Calculated properties

Q: What does SOGGA give for Ca2TeO (P4/mmm) (remark: doubtful: the cell and its end members may not have kept one structure)?
A: The ΔE_mix vs. Fm3̄m CaO and Fm3̄m CaTe is 683.2 meV per atom.

Task: estimate the PBEsol0 result for Ca₄Te₃O (Pm3̄m) (remark: doubtful: it includes the strain energy of another functional's geometry).
Answer: ΔE_mix vs. Fm3̄m CaO and Fm3̄m CaTe 449.6 meV per atom